Simulation summary

According to rSCAN, the (0001) surface of hexagonal-diamond Ge (space group P63/mmc) (16.8 Å film, hydrogen-capped) has an ionization potential (IP) of 4.45 eV.